compound, system, method, remark, shortest non-bonded adsorbate H to surface Cl distance [Å]
"dicobalt hexacarbonyl tert-butylacetylene adsorbed on Si0.5Ge0.5(100)-(2×1), with one Cl on each dimer atom", "molecular adsorbate, areal density 0.41 nm⁻²", r2SCAN+rVV10, one random arrangement of the alloy, 2.85